## first transition state in the aqueous cleavage of the Si-N bond of SiF2-NH in the ring SiF2NH(SiH2NH) (a cluster model of silicon nitride) by HF with H3O⁺, 3 further explicit waters, etchant at 1 mol/L, its parts already together, associative path; at this point: Si-F forms and H transfer
B3LYP-D4/C-PCM results
Si-N distance (bond to the leaving group): 1.701 Å
magnitude of the imaginary frequency: 136 cm-1
Si-F distance (forming bond): 2.458 Å
angle between the forming bond and the bond to the leaving group: 166 degrees

## amorphous InGaZnO4, reaction Ga-O + HBr → Ga-Br + H-O of one molecule with one Ga-O bond, mean over 3 typical bonds
rev-vdW-DF2 on r2SCAN+rVV10 geometries results
remark: the same calculation in r2SCAN+rVV10 missed its lab check on reaction energies; a learned potential made the glass; the search is unsure in glasses with a metal; at some sites the attacked bond doesn't fully break; at some sites it includes a lasting rearrangement of the glass
reaction energy (from the free gas and the empty glass, negative if favourable): 1.77 eV

## Ni(CH2CHCH2)2 adsorbed on Ni-terminated δ-Ni2Si(100) (axes b < a < c) precovered with 22.9 Ni per nm², supercell area of 1.05 nm²
r2SCAN+rVV10//rev-vdW-DF2 results
remark: the same calculation in rev-vdW-DF2 missed its lab check on clean surfaces; may include the slab's own magnetism; close to its periodic image, so may depend on the cell's size; an adsorbed state may be short-lived
adsorption energy (negative if bound): -3.77 eV
change in adsorption energy from the clean surface (positive if weaker): -0.40 eV

## monoclinic HfO2 (P21/c), Ca on Hf's site next to a vacancy of O, on the O site with 3 Hf neighbours at a mean 2.08 Å, net spin 0 μB at charge +2 and 1 μB at charge +1, in a metastable form at charge +1
HISS results
remark: one charge is never the lowest (negative U); the host also self-traps holes; such values missed their lab check
emission width at 0 K (hole capture at charge +1): 0.52 eV

## Zn_n (n = 4) on O-precovered Mo(110) (½ ML O in threefold hollows, 2×1 periodicity), most stable configuration found, no reaction with the surface
DFT-PBEsol results
remark: the same calculation in r2SCAN+rVV10 missed its lab check; a larger cell may hold a lower, longer shape; rests on an intact structure that is metastable against reacting with the surface; the flat form isn't level
binding energy per atom against isolated adatoms (positive if bound): 0.15 eV
energy to detach one atom as an isolated adatom: -0.13 eV
energy per atom relative to the bulk metal: 0.39 eV
binding energy per atom against free atoms (positive if bound): 1.19 eV
energy to split into adsorbed clusters of 2 and 2 atoms: -0.12 eV

## tetragonal (P42/nmc) phase of HfO2 doped with Nd on 6.25% of cation sites, with 1.56% of the O sites vacant for charge compensation, polar-phase (111) in-plane lattice, ε∥ = -2%, this phase in its lowest-energy epitaxial orientation, single quasirandom Hf30Nd2O63 supercell
DFT-PBEsol results
remark: not checked against measurements; the tetragonal cell is distorted, and is tetragonal only on average
shortest edge of the pseudocubic cell: 5.069 Å
middle edge of the pseudocubic cell: 5.092 Å
longest edge of the pseudocubic cell: 5.140 Å

## monoclinic zirconium(IV) oxide (#14), Tc_Zr center, M_tot = 2 μ_B at q = -3, M_tot = 1 μ_B at q = -4, metastable state at q = -3
DD-r2SCAN results
remark: one charge is never the lowest (negative U); one vibration describes it poorly; such values missed their lab check
Huang Rhys factor (charge -3, from the geometry of charge -4): 51
effective phonon energy (charge -3, along the -3/-4 configuration coordinate): 26 meV
Huang Rhys factor (charge -4, from the geometry of charge -3): 23
effective phonon energy (charge -4, along the -3/-4 configuration coordinate): 30 meV

## SiH2I2* on Si-terminated C54-TiSi2(111) with 10.3 preadsorbed CH3* per nm², supercell area of 1.36 nm²
optB88-vdW//rev-vdW-DF2 results
remark: the same calculation in rev-vdW-DF2 missed its lab check on clean surfaces; the surface itself rearranges; the layer rearranges into a lower form than its reference; the layer has a lower arrangement that the search missed; may include a further rebuilding of the surface
adsorption energy (negative if bound): -0.60 eV